Formula; Space group; System; Functional; Remark; Result
OH-terminated amorphous Al2O3 (7.2 OH nm⁻²); -; "reaction O-H* + Mo(NMe2)4 → O-Mo(NMe2)3* + HNMe2 (Mo(NMe2)4 = tetrakis(dimethylamido)molybdenum) at a full inhibitor layer of bis(dimethylamino)dimethylsilane (bound by SiMe2(NMe2)2 + H* → SiC4H12N* + C2H7N; 1.8 per nm²), 1.11 nm² cell"; rev-vdW-DF2//r2SCAN+rVV10; "not checked against measurements; from a constrained structure, not a true saddle; one patch of a glass that a learned potential made; the slab has a lower form"; "transition-state level, with the zero of energy at the separated reactants 0.87 eV; energy barrier with respect to the adsorbed state 1.43 eV; ΔETS, inhibited minus uninhibited surface, each at its best site 1.77 eV"
a-InGaZnO4; -; "O atom (bonded to 1 In, 1 Ga and 1 Zn; 3.81 Å from the defect) at an O vacancy holding one H (charge -1; as H on metal; the missing O was bonded to 1 In and 3 Zn; nearest metals In at 1.4 Å, Zn at 2.2 Å, Zn at 2.4 Å, Zn at 3.0 Å and In at 3.2 Å)"; r2SCAN meta-GGA; "such values missed their lab check; a learned potential made the glass; metals trap two of the electrons, and in HSE06 such forms are almost never as stable as charge +1; includes a lasting rearrangement of the glass; the sign means little, as η is near 1"; "¹⁷O QCC (C_Q) 4.25 MHz; asymmetry parameter of the nuclear quadrupole interaction 0.98"
surface reaction CHOH_ads → CH_ads + OH_ads at the Co/Si-terminated (110) surface of CoSi2; -; -; r2SCAN+rVV10//rev-vdW-DF2; not checked against measurements; reaction energy relative to isolated adsorbed species, without coadsorbate interactions -1.59 eV
gaseous TaF4(OiPr); -; name: tetrafluoro(isopropoxo)tantalum; binary-encounter-Bethe (BEB) theory on Hartree-Fock orbitals with an ωB97M-V threshold; "not checked against measurements; Hartree-Fock's electronic state may differ from DFT's"; "maximum total electron-impact ionization cross section 15.3 Å²; energy of the electron-impact ionisation cross-section maximum 102 eV"
a-Ga2O3; -; Ga atom (bonded to 4 O at 1.78 to 1.89 Å), defect-free, quenched sample 1; HSE06 on r2SCAN geometries; "such values missed their lab check; a learned potential made the glass"; nuclear quadrupole coupling constant C_Q of ⁷¹Ga -24.8 MHz
amorphous In-Ga-Zn oxide (In:Ga:Zn = 4:2:3); -; "O atom (bonded to 1 In and 2 Ga; 2.62 Å from the defect) at an O vacancy holding one H (charge -1; as H on metal; the missing O was bonded to 2 In and 2 Ga; nearest metals In at 1.5 Å, Zn at 1.7 Å, In at 2.3 Å, Ga at 2.8 Å and Ga at 3.7 Å)"; r2SCAN meta-GGA; "such values missed their lab check; a learned potential made the glass; metals trap two of the electrons, and in HSE06 such forms are almost never as stable as charge +1; the sign means little, as η is near 1"; "¹⁷O QCC (C_Q) -4.00 MHz; asymmetry parameter of the nuclear quadrupole interaction 0.93"
gaseous Y(NHMe)2; -; name: bis(methylamido)yttrium; ωB97M-V//ωB97X-D3(BJ); not checked against measurements; first adiabatic ionization energy 5.21 eV
silicon; -; substitutional F dopant, neutral, 1 unpaired electron, F relaxed off the site, like an interstitial beside a vacancy; r2SCAN meta-GGA; rough, as its spin state depends on the k-points; "minimum fluorine–silicon separation within the combined coordination environment of F and its starting site 1.64 angstrom; fluorine–silicon separation (2nd–3rd closest Si atoms neighbouring F or its initial position) 2.83 angstrom; fluorine–silicon separation for the 4th closest Si in the combined coordination environment of F and its unrelaxed site 2.84 angstrom; length of the 5th to 6th shortest F···Si contacts among Si atoms neighboring F or its site before relaxation 3.11 angstrom"
polar orthorhombic (Pca21) Hf0.5Zr0.5O2 with Ga on 6.25% of the cation sites and Ta on 6.25% of the cation sites; -; stress-free, one quasi-random Hf14Zr14Ga2Ta2O64 cell, uniform polarization reversal with the polar and spacer layers swapping roles; r2SCAN+rVV10; "not checked against measurements; another path to the same state is lower"; polarization switching barrier 64.4 meV per formula unit
decomposition CHCHCHCHCHCH* → CHCHCHCHCHC* + H* over Al-terminated γ-TiAl(110); -; -; optB88-vdW//rev-vdW-DF2; the same calculation in rev-vdW-DF2 missed its lab check; activation energy from the adsorbed reactant 0.54 eV
α-cristobalite SiO2(101) with 4.9 NH2 per nm²; -; etch step (*O)3Si(NH2) + HF(g) + NH3(g) → (*O)2SiF(NH2) + *OH + NH3(g) (HF breaking the Si-O back bond, with NH3 as the proton's relay), 1.63 nm² cell; transition-state theory on r2SCAN+rVV10; "this method missed its lab check on barriers; the products lie above the transition state; the surface is metastable, as it has a lower form"; "log10 of the rate constant in s⁻¹ for reaction from the adsorbed state at 25 °C -4.5; log10 of the rate constant in s⁻¹ for reaction from the adsorbed state at 250 °C 2.4; log10 of the rate constant in s⁻¹ for reaction from the adsorbed state at 600 °C 6.0"
amorphous indium-gallium oxide (2:1 In:Ga); -; "Ga atom (bonded to 4 O; 2.72 Å from the defect) at an O vacancy holding one H (charge +1; as H on metal; the missing O was bonded to 2 In and 1 Ga; nearest metals In at 2.0 Å, In at 2.1 Å, Ga at 2.8 Å, In at 3.1 Å and Ga at 3.2 Å)"; r2SCAN meta-GGA; "not checked against measurements; a learned potential made the glass; includes a lasting rearrangement of the glass; without the cell's charged background, about 0.2 eV higher per unit of positive charge; with the core hole its sign may differ"; "initial-state contribution to the Ga 1s binding energy shift from the average over Ga atoms in the defect-free film 0.37 eV; initial-state contribution to the Ga 1s binding energy shift, referenced to the same atom with no defect present 0.27 eV"
the gas-phase reaction SiO → O + Si; -; -; r2SCAN-D4//PBE0-D3(BJ); not checked against measurements; molar enthalpy of reaction at 298 K 780.6 kJ mol⁻¹
gallium nitride; -; Re-on-Ga substitution, net spin 1 μB at charge +3 and 2 μB at charge +2; HSE06 + one-dimensional multiphonon theory; "other routes probably dominate; the repulsion is overstated; such values missed their lab check badly, and real capture can be far faster"; "hole capture cross section by direct multiphonon emission at 300 K for the defect in charge state +2 1.7e-22 cm²; hole capture cross section by direct multiphonon emission at 150 K for the defect in charge state +2 1e-23 cm²; hole capture cross section by direct multiphonon emission at 450 K for the defect in charge state +2 5.7e-22 cm²; nonradiative hole capture coefficient at 300 K, direct multiphonon emission, for a centre initially in charge state +2 1.7e-15 cm³/s; activation energy of the hole capture cross section near 300 K for charge state +2 0.09 eV"
WF6 on TiN(111) with the next N layer replaced by a full layer of O; -; coverage 1.08 per nm², intact; r2SCAN+rVV10; an idealized termination; "adsorbate net charge from Bader analysis -0.03 e; work function change upon adsorption 0.04 eV"
Co(0001) whose terrace holds 1.2 Cl atoms per nm²; -; etch step *Co + *Cl → CoCl(g) (the Co is an adatom, and takes Cl from the terrace), 0.84 nm² cell; r2SCAN+rVV10; not checked against measurements; energy of reaction to the adsorbed products, desorption energy not included 0.16 eV
amorphous gallium-zinc oxide (1:2 Ga:Zn); -; "H atom (neighbours Ga at 1.69 Å (which has 3 O), Zn at 1.75 Å (3 O); nearest O at 2.65 and 2.75 Å) at an O vacancy holding one H (charge 0; as H on metal; the missing O was bonded to 1 Ga and 2 Zn; nearest metals Ga at 1.8 Å, Zn at 1.9 Å, Zn at 2.1 Å, Zn at 3.0 Å and Ga at 3.4 Å)"; HSE06 on r2SCAN geometries; "a learned potential made the glass; this form is never the stable one in HSE06"; atomic s spin population ρs in the PAW sphere 0.000 electrons
dissociative electron capture by gaseous GaClI2 to give GaClI + I⁻; -; -; ωB97M-V//ωB97X-D3(BJ); not checked against measurements; Eth (thermochemical, 0 K) -0.19 eV
gas-phase reaction Mo(iBu)F5 → MoF5 + iBu; -; -; a collision-limit estimate on ωB97M-V//PBE0-D3(BJ); not checked against measurements; "log10 of the upper-bound first-order rate constant (s⁻¹) in the high-pressure limit at 200 °C 9.9; log10 of the upper-bound first-order rate constant (s⁻¹) in the high-pressure limit at 300 °C 11.8; log10 of the upper-bound first-order rate constant (s⁻¹) in the high-pressure limit at 400 °C 13.1"
phosphosilicate glass with one P to eight Si (modelled as Si32P4O74); -; reaction Si-O + H2 → Si-H + H-O of one molecule with one Si-O bond, at one 1.63 Å bond picked for a low product, with the attacked Si bonded to 4 O, and the leaving O to 2 Si at an angle of 156° to the bond; r2SCAN+rVV10; the glass is a bond-switching model; "zero-point energy correction to the pre-reaction complex energy (relative to the free gas and the empty glass) 0.15 eV; zero-point vibrational energy (ZPVE) correction to the saddle-point energy relative to the free molecule and the gas-free glass 0.13 eV; ZPE-corrected minus uncorrected reaction energy (both measured from the free gas and the empty glass) 0.25 eV"
amorphous indium gallium zinc oxide with an atomic ratio of In:Ga:Zn = 2:1:2; -; "O atom (bonded to 2 In, 1 Ga and 1 Zn; 2.36 Å from the defect) at interstitial H (charge -1; as a hydroxyl; nearest metals Zn at 2.5 Å, In at 2.6 Å, Ga at 2.6 Å, Zn at 2.6 Å and Zn at 2.7 Å)"; LAK on r2SCAN geometries; "such values missed their lab check; a learned potential made the glass; it may ionize in a larger cell; metals trap two of the electrons, and in HSE06 such forms are almost never as stable as charge +1"; ¹⁷O QCC (C_Q) 2.62 MHz
Ru(0001), with a full layer of H in fcc hollows; -; "C atom (in C3H2CoNO4; bonded to O and Co; one of 3 alike) of reacted Co(CO)3(NO) (turned into C3HCoNO4 (with H from the slab, on H and Ru)), coverage 0.99 per nm²"; r2SCAN+rVV10; other products may be lower; "C-O bond distance 1.14 angstrom; C-Co bond distance 1.78 angstrom; height z (z = 0 at the top heavy atom of the adsorbate-free surface) 3.6 angstrom"
reaction MoH2Cp2* → MoH2(cyclo[CCHCHCHCH])(Cp)* + H* on Mo(110) precovered with 11.4 NH per nm²; -; 1.75 nm² cell; RPBE//rev-vdW-DF2; "the layer rearranges into a higher form than its reference, and a lower one may exist; the barrier may be too low, as DFT didn't follow the whole path"; energy of the activated complex relative to the reactant in the gas phase 3.23 eV
process HF + Si(NH2)3(NHSiH3) → SiH3(NH2) + SiF(NH2)3 in the aqueous phase; -; undissociated molecules at 1 mol/L in pure water, no explicit solvent; DLPNO-CCSD(T)/CBS//B3LYP-D4 plus ωB97M-V/SMD solvation; "checked against only a few measurements; the continuum hydrates HF too weakly"; Gibbs free energy of reaction at 25 °C -83.0 kJ mol⁻¹
amorphous gallium-zinc oxide (1:1 Ga:Zn); -; "Ga atom (bonded to 4 O; 3.61 Å from the defect) at interstitial H (charge -1; as a hydroxyl; nearest metals Ga at 2.4 Å, Zn at 2.4 Å, Zn at 2.7 Å, Zn at 3.1 Å and Zn at 3.2 Å)"; r2SCAN meta-GGA; "such values missed their lab check; a learned potential made the glass; metals trap two of the electrons, and in HSE06 such forms are almost never as stable as charge +1; includes a lasting rearrangement of the glass"; "nuclear quadrupole coupling constant C_Q of ⁷¹Ga 14.3 MHz; asymmetry parameter of the nuclear quadrupole interaction 0.70"
barium titanate; P4mm, No. 99; tetragonal perovskite structure, in tension along [001], other stresses relaxed; r2SCAN meta-GGA; "in r2SCAN the structure is unstable, or nearly so, even before it's strained; the structure may change to another form before the highest stress; on a k-mesh that may miss the band edges"; "computed Eg at 42.5% strain in tension 1.77 eV; computed Eg at 45% strain in tension 1.67 eV; computed Eg at 47.5% strain in tension 1.56 eV; computed Eg at 50% strain in tension 1.46 eV; computed Eg at 52.5% strain in tension 1.43 eV; computed Eg at 53.6% strain in tension 1.42 eV"
the transition state of the gas-phase protolysis WCl6 + N2H4 → W(NH2NH)Cl5 + HCl; -; singlet path; ωB97X-D3(BJ); -; "r_H–Cl (forming bond) 1.62 angstrom; Mayer bond order (MBO) of the H–Cl bond being formed 0.48"
B82-Zr2Al; -; r2SCAN structure; PBEsol + Boltzmann transport with a constant relaxation time; "the same calculation in r2SCAN missed its lab check on Hall coefficients for a constant mean free path; a component's sign depends on the scattering that is assumed"; "low-field Hall coefficient R0 for H ∥ a at T = 295 K -0.358 ×10⁻¹⁰ m³/C; ordinary Hall coefficient R0 in the low-field limit (T = 295 K, H ∥ c, negative for electrons) 4.53 ×10⁻¹⁰ m³/C; orientationally averaged weak-field ordinary Hall coefficient at 295 K 1.27 ×10⁻¹⁰ m³/C"
5-layer stack of BN in Ab Bc Ca Bc Ab stacking; -; sites lettered from the bottom, anions in capitals; DFT-LDA; not checked against measurements; "vertical distance between the adjacent surface atomic planes of layers 1 and 2, counted from the bottom 3.228 angstrom; vertical distance between the adjacent surface atomic planes of layers 2 and 3, counted from the bottom 3.232 angstrom; vertical distance between the adjacent surface atomic planes of layers 3 and 4, counted from the bottom 3.232 angstrom; vertical distance between the adjacent surface atomic planes of layers 4 and 5, counted from the bottom 3.228 angstrom"
TiCp2Cl2 adsorbed on bare Cu(111); -; coverage 1.14 per nm², intact; vdW-DF2; the same calculation in r2SCAN+rVV10 missed its lab check; adsorption energy (negative if bound) -0.78 eV
NH2NH* → NHNH* + H* on Rh(111) precovered with 11.9 F/nm²; -; 1.01 nm² cell; r2SCAN+rVV10//rev-vdW-DF2; "not checked against measurements; the slab's lower magnetic state isn't used"; reaction energy relative to isolated adsorbed species, without coadsorbate interactions 1.30 eV
acid hydrolysis of the In–P bond in the InP cluster model InCl2(H2O)-PH2 by aqueous H3O⁺; -; 3 further explicit waters, etchant at 1 mol/L, hydrolysis; ωB97M-V/SMD//B3LYP-D4; "this method missed its lab check; includes the metal's uptake of water; the metal may hold too few waters"; "relative electronic energy of the pre-reactive complex (separated reactants set to zero) -42.7 kJ mol⁻¹; electronic energy of the first transition state relative to the separated reactants (H transfer) 13.5 kJ/mol; electronic energy of the intermediate relative to the separated reactants (with the bond whole and no new group other than water on the metal) -68.9 kJ/mol; electronic energy of TS2 (In-P bond cleavage) relative to the separated reactants -47.7 kJ mol⁻¹; electronic energy of the exit-channel complex relative to the separated-reactant asymptote -61.7 kJ mol⁻¹"